{"formula": "AlB₄N₅", "sg": "I4̄m2", "case": "-2.25% biaxial strain in the (001) plane", "xc": "PBEsol", "energy relative to the unstrained cell [meV/atom]": 15.96, "mean in-plane stress, positive in tension [GPa]": -17.65}
{"formula": "TiMo3", "sg": "Fm-3m", "xc": "PBEsol", "remark": "without LO-TO splitting", "highest zone-center phonon frequency [cm-1]": 299}
{"formula": "AgIn₂SbTe₂", "sg": "I4̄m2", "xc": "CAM-B3LYP", "calculated band gap [eV]": 2.68}
{"formula": "ZrLiAg", "sg": "P4/nmm", "xc": "HSE06", "formation energy [eV/atom]": -0.01}
{"formula": "4H-SnS2", "sg": "P63mc", "case": "at 4.5 GPa", "xc": "rev-vdW-DF2", "volume [Å³/atom]": 20.8}
{"formula": "Nb₂Pd", "sg": "I4/mcm", "xc": "PET-OMat-S (machine-learned potential)", "lowest optical phonon at the zone centre (negative if imaginary) [cm⁻¹]": 82.02}
{"formula": "HgZn₃STe₃", "sg": "R3m", "xc": "HSE06", "calculated smallest direct gap [eV]": 0.580, "hole mass (harmonic mean over directions) [m_e]": 0.211}
{"formula": "Co₄As₂P₂SeS₃", "sg": "P1", "xc": "PET-OMat-S (machine-learned potential)", "volume [Å³/atom]": 14.2}
{"formula": "Mg₂SnGeN₄", "sg": "Pmn2₁", "case": "-0.5% uniaxial strain along [100]", "xc": "HSE06", "calculated smallest direct gap [eV]": 2.793, "energy relative to the unstrained cell [meV/atom]": 0.258, "uniaxial stress, positive in tension [GPa]": -1.295}
{"formula": "Ga₄BAs₅", "sg": "R3m", "xc": "r²SCAN", "remark": "without LO-TO splitting", "highest zone-center phonon frequency [cm-1]": 637}
{"formula": "MoSbAs", "sg": "Cmc2₁", "xc": "LDA", "volume [Å³/atom]": 19.0}
{"formula": "Ba2Sc2Ag2SeS5", "sg": "Cm", "xc": "r²SCAN", "volume [Å³/atom]": 23.6}